First-principles data

Al3Ga2InN6 (P3m1), (0001) biaxial strain, ε = -1.5% by SevenNet-0 (machine-learned potential) -> energy relative to the unstrained cell 6.318 meV/atom, mean in-plane stress, positive in tension -5.828 GPa
ordered LiBa0.5Sr0.25Ca0.25P (C2/m), -0.75% uniaxial strain parallel to [100] by PET-OMat-S (machine-learned potential) -> energy relative to the unstrained cell 0.219 meV/atom, uniaxial stress, positive in tension -0.409 GPa
black orthorhombic CsI3Pb, (001) biaxial strain, ε = +0.75% by r2SCAN -> energy relative to the unstrained cell 0.303 meV/atom, mean in-plane stress, positive in tension 0.159 GPa
Co5Ni3 (Cmmm), +1.5% uniaxial strain parallel to [100] by MEAM (force field) -> energy relative to the unstrained cell 1.444 meV/atom, uniaxial stress, positive in tension 2.811 GPa
PbSi6CGe6 (Cm), +1% biaxial strain in the (001) plane by PBEsol -> energy relative to the unstrained cell 2.140 meV/atom, mean in-plane stress, positive in tension 1.706 GPa
ordered MnSn0.5Ge0.5 (I4mm), (001) biaxial strain, ε = +1% by MACE-MPA-0 (machine-learned potential) -> energy relative to the unstrained cell 0.511 meV/atom, mean in-plane stress, positive in tension 0.492 GPa
CdZnSSe (R3m), +1.12% shear strain between [1-100] and [0001] by Stillinger-Weber (force field) -> energy relative to the unstrained cell 0.297 meV/atom, shear stress 0.363 GPa
Au5Sn (R32), -3% biaxial strain in the (11-20) plane by r2SCAN (remark: doubtful) -> energy relative to the unstrained cell 11.86 meV/atom
ordered Si0.3Ge0.7 (I-4m2), +1.6% uniaxial strain parallel to [100] by Tersoff (force field) -> energy relative to the unstrained cell 2.480 meV/atom, uniaxial stress, positive in tension 2.283 GPa
Cl2Cu, 2D sheet, uniaxial strain εyy = -1.2%, y in-plane and ⊥ shortest lattice vector by r2SCAN -> energy relative to the unstrained cell 0.449 meV/atom, uniaxial stress, positive in tension -0.142 N/m
Se3Ta2 (P2_1/m), (100) biaxial strain, ε = +1.5% by PET-OMAD-S (machine-learned potential) -> energy relative to the unstrained cell 4.280 meV/atom, mean in-plane stress, positive in tension 2.239 GPa
NpRh2Ge2 (I4/mmm), +4.5% uniaxial strain along [001], other dimensions held by MACE-MPA-0 (machine-learned potential) -> energy relative to the unstrained cell 18.43 meV/atom, uniaxial stress, positive in tension 6.638 GPa